Cu2TeSe3 [Cc, monoclinic], (010) facet, slab thickness = 5.7 Å by PET-OMat-S (machine-learned potential) → surface energy 0.14 J/m²
Zn2InAl2 [I4/mmm, tetragonal], (100) facet, slab thickness = 4.0 Å by BEEF-vdW → surface energy 0.80 J/m²
CaBiS2Br [C2/m, monoclinic], (010) facet, slab thickness = 4.0 Å by r2SCAN meta-GGA → surface energy 0.33 J/m²
Ti6WIr5 [Cmmm], (010) surface, 6.4 Å film by HSE06 hybrid DFT (remark: doubtful: it includes the strain energy of another functional's geometry) → surface energy 2.28 J/m²
CdS [R3m, rhombohedral], (11-20) facet, slab thickness = 10.3 Å by DFT (PBEsol) → surface energy 0.41 J/m²
IrO3 [R-3c, rhombohedral], (11-20) facet, slab thickness = 9.6 Å by r2SCAN+D3(BJ)-ATM → surface energy 1.11 J/m²
CdTiTeO6 [P312, trigonal], (11-20) facet, slab thickness = 10.3 Å by MACE-MPA-0+D3(BJ) (machine-learned potential) → surface energy 1.24 J/m²
Cu2SiSeTe2 [Cmc21], (010) surface, 7.0 Å film by BEEF-vdW (remark: doubtful: it includes the strain energy of another functional's geometry) → surface energy 0.19 J/m²
In3GaPSb3 [Cm, monoclinic], (010) facet, slab thickness = 11.1 Å by r2SCAN meta-GGA → surface energy 0.48 J/m²
Co3Cu2Al8 [Cmmm], (110) surface, 6.5 Å film by PET-OMat-S (machine-learned potential) → surface energy 1.30 J/m²
CoNi3Cu2 [P4mm, tetragonal], (110) facet, slab thickness = 3.5 Å by r2SCAN+rVV10 (remark: doubtful: it includes the strain energy of another functional's geometry) → surface energy 2.50 J/m²
LaNb2O6 [C2/m, monoclinic], (110) facet, slab thickness = 11.0 Å by r2SCAN meta-GGA (remark: doubtful: the reference from which the result counts may be unsound) → surface energy 0.75 J/m²